Ba2Pt3O8 in R-3m by DFT (LDA) → density ρ 8.309 g/cm³, nearest-neighbor distance averaged over all atoms 2.093 Å, unit cell dimension a 6.378 Å, length of lattice vector c 16.81 Å, mean interatomic distance between barium and its 6 nearest neighbouring atoms 2.602 Å